Calculated properties

ZrPdSi (P-62m) by r²SCAN -> lattice constant a 6.640 Å, lattice constant c 3.884 Å, density 7.583 g/cm³, mean distance to the nearest neighbour 2.601 Å
GaNH2 (P3m1) by r2SCAN+D3(BJ) -> lattice constant a 3.186 Å, lattice constant c 4.624 Å, density 3.502 g/cm³, mean distance to the nearest neighbour 1.293 Å
Zr6AlGa2N3 (C2/m) by r²SCAN -> lattice constant a 5.634 Å, lattice constant b 9.751 Å, lattice constant c 7.315 Å, density 6.461 g/cm³, mean distance to the nearest neighbour 2.434 Å, β of the conventional cell 104.8 °
PtTe5 (P-1) by r²SCAN -> lattice constant a 4.102 Å, lattice constant b 6.655 Å, lattice constant c 7.464 Å, density 7.751 g/cm³, mean distance to the nearest neighbour 2.795 Å, mean distance from Pt to its 6 nearest neighbours 2.742 Å